Relaxed structures from a DFT study of these cases:
- a 2-atom Re cluster on α-cristobalite SiO2(101) with 4.9 single silanols per nm²
- a single Re adatom on α-cristobalite SiO2(101) with 4.9 single silanols per nm²
- a 3-atom Re cluster on α-cristobalite SiO2(101) with 4.9 single silanols per nm²
- a 4-atom Re cluster on α-cristobalite SiO2(101) with 4.9 single silanols per nm²
- a 5-atom Re cluster on α-cristobalite SiO2(101) with 4.9 single silanols per nm²
- a 6-atom Re cluster on α-cristobalite SiO2(101) with 4.9 single silanols per nm²

They can include metastable forms and reference structures, such as a clean host or a free molecule. Learned potentials proposed many of the starting structures, and made any amorphous part.

A slab (H16O64Re6Si32, net moment 2 μB), relaxed in rev-vdW-DF2 with the first 40 atoms held:
118
Lattice="12.8567 0 0 -2.0524 12.6918 0 0 0 26.8" pbc="T T F"
H 7.08 2.814 2
H 3.353 5.987 2
H -0.375 9.16 2
H 8.755 12.333 2
H 1.73 0.184 2.474
H 10.859 3.357 2.474
H 7.132 6.53 2.474
H 3.405 9.703 2.474
O 5.86 1.102 3.332
O 2.133 4.275 3.332
O 11.262 7.448 3.332
O 7.535 10.621 3.332
Si 6.589 2.542 3.355
Si 2.862 5.715 3.355
Si -0.866 8.888 3.355
Si 8.264 12.061 3.355
Si 2.254 0.294 3.843
O 9.267 0.518 3.774
Si 11.383 3.467 3.843
O 5.539 3.691 3.774
Si 7.656 6.64 3.843
O 1.812 6.864 3.774
Si 3.929 9.813 3.843
O 10.941 10.037 3.774
O 0 2.816 3.898
O 9.129 5.989 3.898
O 5.402 9.162 3.898
O 1.675 12.335 3.898
Si 5.232 0.017 4.345
O 2.383 1.84 4.29
Si 1.505 3.19 4.345
O 11.512 5.013 4.29
Si 10.634 6.363 4.345
O 7.785 8.186 4.29
Si 6.907 9.536 4.345
O 4.058 11.359 4.29
O 7.806 2.578 4.414
O 4.078 5.75 4.414
O 0.351 8.923 4.414
O 9.48 12.096 4.414
Si 9.1 1.715 4.872
O 10.415 2.669 4.892
Si 5.376 4.886 4.867
O 6.687 5.848 4.891
Si 1.65 8.059 4.865
O 2.96 9.02 4.892
Si 10.787 11.235 4.856
O -0.768 12.202 4.888
O 5.248 0.698 5.82
O 1.581 3.829 5.839
O 10.62 6.978 5.862
O 6.935 10.153 5.857
O 10.644 10.595 6.338
O 8.857 1.133 6.372
O 5.152 4.282 6.353
O 1.435 7.449 6.356
Si 4.66 0.446 7.307
O 0.014 2.277 7.271
Si 0.941 3.62 7.31
O 5.558 8.448 7.33
Si 6.307 9.888 7.331
O 1.923 11.658 7.309
O 9.303 5.282 7.4
Si 10.063 6.718 7.369
O -0.043 4.866 7.637
O 3.574 1.57 7.714
O 5.266 11.075 7.703
O 9.005 7.893 7.793
Si -1.623 10.9 7.831
O 10.916 0.594 7.948
Si 9.436 1.266 7.891
Si 5.72 4.429 7.874
Si 2.038 7.622 7.859
O 7.194 3.745 7.976
O 3.486 6.901 7.986
O -0.164 10.216 8.036
O -1.501 12.508 8.021
O 2.265 9.197 8.199
Si 12.427 1.076 8.252
O 5.91 5.995 8.287
Si 1.387 10.543 8.347
O 5.878 0.502 8.377
O 9.595 2.815 8.36
Si 8.697 4.177 8.431
O 11.273 6.811 8.449
Si 5.005 7.338 8.382
O 2.059 3.532 8.477
O 7.487 9.916 8.464
Si -0.261 5.944 8.833
Si 8.869 9.15 8.805
O 10.149 10.153 8.787
Si 5.066 12.251 8.819
O 8.468 0.457 8.916
Si 3.403 2.692 8.909
O 4.685 3.703 8.88
O 1.012 6.956 8.923
O 12.566 1.62 9.834
O 8.764 4.854 9.915
O 5.129 8.027 9.865
O 1.605 11.09 9.915
H -0.35 2.576 10.044
O -0.446 5.07 10.201
H 2.531 11.242 10.225
O 4.573 11.628 10.253
O 3.336 2.096 10.396
O 9.003 8.801 10.418
H 4.776 7.538 10.626
H 8.64 4.29 10.694
H 2.697 1.426 10.765
H 5.191 11.11 10.796
H -0.559 5.535 11.048
H 8.315 8.391 10.965
Re 10.523 10.413 11.307
Re 0.151 0.135 11.414
Re -0.026 11.265 11.388
Re -0.985 10.079 13.288
Re 9.994 11.647 13.319
Re -0.573 12.479 13.419
